Crystal	System	Method	Remark	Result
aqueous cleavage of the Si-N bond of Si(OPO(OH)2)(OH)2-NHSiH3 (a cluster model of nitride in phosphoric acid) by H3PO4 with H3O⁺	associative mechanism, 3 additional explicit waters, preformed etchant complex at 1 mol/L	ωB97M-V/SMD//B3LYP-D4	this method missed its lab check	Gibbs free energy of the reactant complex relative to the separated reactants at 25 °C -0.8 kJ/mol; Gibbs energy of activation for TS1 measured from the separated reactants (Si-O formation and H transfer, 25 °C) 13.6 kJ/mol; ΔG(INT) vs. separated reactants (adduct, 25 °C) -17.6 kJ/mol; free energy of the second transition state (Si–N bond breaking) relative to the isolated reactants at 25 °C 11.0 kJ/mol; relative Gibbs energy of the post-reaction complex (25 °C, separated reactants as zero) -69.8 kJ/mol
aqueous cleavage of the Si-H bond of SiH2(CH3)-H (a cluster model of hydrogen-rich SiC or SiCO) by water	extra explicit H2O: 3, medium: pure water, mechanism: direct with no adduct	ωB97M-V/SMD//B3LYP-D4	this method missed its lab check	Gibbs free energy of the reactant complex relative to the separated reactants at 25 °C 18.0 kJ/mol; free energy change at 25 °C from the separate reactants to the transition state for Si-O bond making, Si-H bond breaking and 4 H transfers 138.8 kJ/mol; relative Gibbs energy of the post-reaction complex (25 °C, separated reactants as zero) -49.4 kJ/mol